compound  symmetry  system  functional  remark  result  experimental value
ordered In₀.₂₅Ga₀.₇₅S  P3m1  substitutional As impurity at the S site (AsS) (site 2 of 4), substitution level 1/16  PBE+D3(BJ)  doubtful  total spin magnetic moment of the cell 0.372 μB; largest local spin magnetic moment μ_spin 0.088 μB  -
rock-salt SnSe  Fm-3m  (001) surface, 9.0 Å film  GGA-PBEsol  -  calculated band gap Eg 0.3 eV  bulk SnSe (phase not stated): band gap = 0.9 eV (indirect, bulk)
ordered Ge₀.₅Si₀.₅O₂  Cmmm  neutral Ge antisite on the Si site (GeSi), 24-atom supercell, elemental reference states  r2SCAN+rVV10  -  energy of formation 3.2 eV  -
W₂CO(11-20) slab  P3m1  film thickness 7.3 Å  GGA-PBE  doubtful: it includes the strain energy of another functional's geometry  specific surface energy 0.9 J/m2  -